gaseous BaI2 was studied in PBE0-D3(BJ), where its d(Ba-I), centre to ligand equals 3.110 Å, its IAO net atomic charge on the central barium atom equals 1.81 e and its q(Ba) of the central atom from Bader analysis equals 1.54 e.